Calculated properties

[LAK] anhydrous magnesium chloride (space group Pna2_1): calculated band gap = 5.95 eV; vs measured: MgCl2 (R-3m): band gap 9.2 eV